First-principles data

formula & system & functional & remark & result \\
\hline
a-InZnO (In:Zn = 5:1) & In atom (bonded to 5 O at 2.06 to 2.30 Å) (the lower in coupling of 2 such), defect-free, quenched sample 5 & LAK on r2SCAN geometries & such values missed their lab check, which had only other elements; a learned potential made the glass & quadrupole coupling constant C_Q of ¹¹⁵In -229 MHz \\
amorphous In-Ga-Zn oxide (In:Ga:Zn = 3:1:1) & In atom (bonded to 5 O; 3.04 Å from the defect) at interstitial H (charge +1; as a hydroxyl; nearest metals Zn at 2.3 Å, In at 2.6 Å, In at 2.6 Å, In at 2.6 Å and In at 3.0 Å) & r2SCAN & such values missed their lab check, which had only other elements; a learned potential made the glass; the structure isn't a minimum in HSE06; includes a lasting rearrangement of the glass & quadrupole coupling constant C_Q of ¹¹⁵In -217 MHz; η (EFG) 0.54 \\
amorphous In$_2$O$_3$ (a-In$_2$O$_3$) & In atom (bonded to 6 O at 2.06 to 2.44 Å) (the lower in coupling of 2 such), defect-free, quenched sample 6 & LAK on r2SCAN geometries & such values missed their lab check, which had only other elements; a learned potential made the glass & quadrupole coupling constant C_Q of ¹¹⁵In -215 MHz \\
a-InGaO (In:Ga = 1:2) & In atom (bonded to 5 O; 3.25 Å from the defect) at interstitial H (charge -1; as H on metal; nearest metals Ga at 1.7 Å, In at 1.9 Å, Ga at 3.1 Å, Ga at 3.2 Å and In at 3.2 Å) & HSE06 on r2SCAN geometries & such values missed their lab check, which had only other elements; a learned potential made the glass; usually not the lowest form at this charge; includes a lasting rearrangement of the glass & quadrupole coupling constant C_Q of ¹¹⁵In -150 MHz \\
amorphous In-Ga-Zn oxide (In:Ga:Zn = 3:2:1) & In atom (bonded to 6 O at 2.11 to 2.23 Å), defect-free, quenched sample 5 & LAK on r2SCAN geometries & such values missed their lab check, which had only other elements; a learned potential made the glass; the sign means little, as η is near 1 & quadrupole coupling constant C_Q of ¹¹⁵In 57 MHz \\
amorphous phase of In-Ga-Zn-O with 10:1:1 cation stoichiometry & In atom (neighbours O at 2.05, 2.13, 2.15, 2.28 and 2.29 Å; H at 1.92 Å; nearest metal In at 3.19 Å; 1.92 Å from the defect) at interstitial H (charge -1; as H on metal; nearest metals In at 1.9 Å, In at 2.1 Å, Ga at 2.3 Å, Ga at 2.6 Å and In at 2.8 Å) & HSE06 on r2SCAN geometries & such values missed their lab check, which had only other elements; a learned potential made the glass; usually not the lowest form at this charge & quadrupole coupling constant C_Q of ¹¹⁵In -151 MHz; η (EFG) 0.71 \\
amorphous In-Zn oxide (In:Zn = 2:1) & In atom (bonded to 6 O; 3.98 Å from the defect) at an O vacancy holding one H (charge +1; as H on metal; the missing O was bonded to 3 In; nearest metals In at 2.0 Å, In at 2.3 Å, In at 3.4 Å, In at 3.6 Å and In at 3.8 Å) & LAK on r2SCAN geometries & such values missed their lab check, which had only other elements; a learned potential made the glass; the sign means little, as η is near 1 & quadrupole coupling constant C_Q of ¹¹⁵In 181 MHz \\
amorphous In-Zn oxide (In:Zn = 1:2) & In atom (bonded to 5 O; 3.98 Å from the defect) at an O vacancy holding one H (charge +1; as H on metal; the missing O was bonded to 2 In and 2 Zn; nearest metals Zn at 1.9 Å, In at 2.0 Å, Zn at 2.3 Å, In at 2.4 Å and Zn at 3.3 Å) & LAK on r2SCAN geometries & such values missed their lab check, which had only other elements; a learned potential made the glass & quadrupole coupling constant C_Q of ¹¹⁵In 248 MHz \\
amorphous In-Ga oxide (In:Ga = 3:1) & In atom (bonded to 5 O at 2.02 to 2.26 Å), defect-free, quenched sample 6 & LAK on r2SCAN geometries & such values missed their lab check, which had only other elements; a learned potential made the glass & quadrupole coupling constant C_Q of ¹¹⁵In -369 MHz \\
low-density amorphous InGaZnO$_4$ (5.24 g/cm³) & In atom (with a share of the trapped electrons; neighbours O at 2.16, 2.29, 2.30 and 2.50 Å; nearest metal In at 2.84 Å; 1.77 Å from the defect) at an O vacancy holding one H (charge -1; as H on metal; the missing O was bonded to 2 In and 1 Zn; nearest metals In at 1.5 Å, In at 1.8 Å, Zn at 2.1 Å, Ga at 3.3 Å and Zn at 3.5 Å) & LAK on r2SCAN geometries & such values missed their lab check, which had only other elements; a learned potential made the glass; it may ionize in a larger cell; metals trap two of the electrons, and in HSE06 such forms are almost never as stable as charge +1 & quadrupole coupling constant C_Q of ¹¹⁵In -391 MHz; η (EFG) 0.67 \\
amorphous phase of In-Ga-Zn-O with 2:1:3 cation stoichiometry & In atom (bonded to 4 O at 2.04 to 2.10 Å), defect-free, quenched sample 3 & r2SCAN with semicore states & such values missed their lab check, which had only other elements; a learned potential made the glass & quadrupole coupling constant C_Q of ¹¹⁵In -176 MHz \\
a-InZnO (In:Zn = 1:3) & In atom (bonded to 6 O; to 5 O without the defect; 2.43 Å from the defect) at an O vacancy (charge +2; the missing O was bonded to 2 In and 1 Zn; nearest metals In at 2.4 Å, In at 2.4 Å, Zn at 2.7 Å, Zn at 3.0 Å and Zn at 3.4 Å) & r2SCAN & such values missed their lab check, which had only other elements; a learned potential made the glass & quadrupole coupling constant C_Q of ¹¹⁵In 217 MHz; η (EFG) 0.87 \\
amorphous phase of In-Ga-Zn-O with 1:4:1 cation stoichiometry & In atom (bonded to 6 O; 3.69 Å from the defect) at an O vacancy (charge +2; the missing O was bonded to 1 In, 2 Ga and 1 Zn; nearest metals Ga at 1.9 Å, Zn at 2.2 Å, In at 2.3 Å, Ga at 2.4 Å and Ga at 3.5 Å) & r2SCAN & such values missed their lab check, which had only other elements; a learned potential made the glass; includes a lasting rearrangement of the glass; the sign means little, as η is near 1 & quadrupole coupling constant C_Q of ¹¹⁵In 229 MHz; η (EFG) 0.95 \\
amorphous phase of In-Ga-Zn-O with 2:1:1 cation stoichiometry & In atom (bonded to 6 O at 2.11 to 2.23 Å), defect-free, quenched sample 8 & LAK on r2SCAN geometries & such values missed their lab check, which had only other elements; a learned potential made the glass; the sign means little, as η is near 1 & quadrupole coupling constant C_Q of ¹¹⁵In -145 MHz \\
amorphous phase of In-Ga-Zn-O with 4:1:1 cation stoichiometry & In atom (bonded to 5 O; 3.97 Å from the defect) at an O vacancy (charge 0; the missing O was bonded to 3 In and 2 Zn; nearest metals In at 1.5 Å, In at 2.3 Å, In at 2.4 Å, Zn at 2.4 Å and Zn at 2.5 Å) & LAK on r2SCAN geometries & such values missed their lab check, which had only other elements; a learned potential made the glass & quadrupole coupling constant C_Q of ¹¹⁵In -157 MHz \\
amorphous In-Ga-Zn oxide (In:Ga:Zn = 5:1:3) & In atom (bonded to 5 O at 2.07 to 2.25 Å), defect-free, quenched sample 6 & LAK on r2SCAN geometries & such values missed their lab check, which had only other elements; a learned potential made the glass & quadrupole coupling constant C_Q of ¹¹⁵In -119 MHz \\
amorphous phase of In-Ga-Zn-O with 1:1:4 cation stoichiometry & In atom (bonded to 6 O; to 5 O without the defect; 2.84 Å from the defect) at an O vacancy (charge +2; the missing O was bonded to 2 In and 2 Zn; nearest metals Zn at 2.2 Å, Zn at 2.2 Å, Ga at 2.7 Å, In at 2.8 Å and In at 2.9 Å) & LAK on r2SCAN geometries & such values missed their lab check, which had only other elements; a learned potential made the glass & quadrupole coupling constant C_Q of ¹¹⁵In 279 MHz \\
amorphous In-Ga-Zn oxide (In:Ga:Zn = 3:1:2) & In atom (bonded to 6 O; 3.87 Å from the defect) at an O vacancy (charge 0; the missing O was bonded to 1 In and 2 Zn; nearest metals Zn at 1.7 Å, Zn at 1.8 Å, In at 1.8 Å, In at 3.2 Å and Ga at 3.5 Å) & r2SCAN & such values missed their lab check, which had only other elements; a learned potential made the glass & quadrupole coupling constant C_Q of ¹¹⁵In -107 MHz; η (EFG) 0.59 \\
amorphous In-Ga-Zn oxide (In:Ga:Zn = 2:3:1) & In atom (bonded to 6 O at 2.06 to 2.37 Å), defect-free, quenched sample 3 & LAK on r2SCAN geometries & such values missed their lab check, which had only other elements; a learned potential made the glass; the sign means little, as η is near 1 & quadrupole coupling constant C_Q of ¹¹⁵In -207 MHz \\
a-InGaO (In:Ga = 1:1) & In atom (with a share of the trapped electrons; neighbours O at 2.15, 2.18, 2.23 and 2.27 Å; nearest metal In at 2.77 Å; 3.96 Å from the defect) at interstitial H (charge -1; as a hydroxyl; nearest metals Ga at 2.4 Å, In at 2.5 Å, In at 2.6 Å, Ga at 2.6 Å and Ga at 2.8 Å) & LAK on r2SCAN geometries & such values missed their lab check, which had only other elements; a learned potential made the glass; it may ionize in a larger cell; metals trap two of the electrons, and in HSE06 such forms are almost never as stable as charge +1; includes a lasting rearrangement of the glass & quadrupole coupling constant C_Q of ¹¹⁵In -271 MHz; η (EFG) 0.77 \\
a-InGaO (In:Ga = 2:1) & In atom (bonded to 6 O at 2.07 to 2.47 Å), defect-free, quenched sample 7 & r2SCAN with semicore states & such values missed their lab check, which had only other elements; a learned potential made the glass; the sign means little, as η is near 1 & quadrupole coupling constant C_Q of ¹¹⁵In 266 MHz \\
amorphous phase of In-Ga-Zn-O with 1:2:1 cation stoichiometry & In atom (bonded to 5 O and 1 H; to 6 O without the defect; 1.80 Å from the defect) at an O vacancy holding two H (charge 0; as two H on metals; the missing O was bonded to 2 In, 1 Ga and 1 Zn; nearest metals Zn at 2.1 Å, In at 2.2 Å, Ga at 2.3 Å, In at 2.4 Å and In at 3.3 Å) & HSE06 on r2SCAN geometries & such values missed their lab check, which had only other elements; a learned potential made the glass & quadrupole coupling constant C_Q of ¹¹⁵In 64 MHz \\
amorphous In-Ga-Zn oxide (In:Ga:Zn = 1:3:2) & In atom (bonded to 4 O; to 5 O without the defect; 2.63 Å from the defect) at interstitial H (charge -1; as a hydroxyl; nearest metals Ga at 2.4 Å, Zn at 2.5 Å, In at 2.6 Å, Zn at 2.8 Å and Zn at 2.8 Å) & r2SCAN & such values missed their lab check, which had only other elements; a learned potential made the glass; metals trap two of the electrons, and in HSE06 such forms are almost never as stable as charge +1 & quadrupole coupling constant C_Q of ¹¹⁵In -262 MHz; η (EFG) 0.89 \\
amorphous phase of In-Ga-Zn-O with 2:1:2 cation stoichiometry & In atom (bonded to 5 O and 1 H; to 5 O without the defect; 2.22 Å from the defect) at interstitial H (charge -1; as H on metal; nearest metals In at 1.8 Å, In at 2.2 Å, Ga at 2.7 Å, Zn at 2.8 Å and Ga at 2.9 Å) & LAK on r2SCAN geometries & such values missed their lab check, which had only other elements; a learned potential made the glass; usually not the lowest form at this charge & quadrupole coupling constant C_Q of ¹¹⁵In -121 MHz \\
a-InZnO (In:Zn = 1:1) & In atom (bonded to 5 O and 1 H; to 5 O without the defect; 1.93 Å from the defect) at an O vacancy holding two H (charge 0; as two H on metals; the missing O was bonded to 3 In; nearest metals In at 1.9 Å, In at 2.3 Å, In at 2.4 Å, Zn at 3.2 Å and Zn at 3.3 Å) & HSE06 on r2SCAN geometries & such values missed their lab check, which had only other elements; a learned potential made the glass; includes a lasting rearrangement of the glass & quadrupole coupling constant C_Q of ¹¹⁵In 230 MHz \\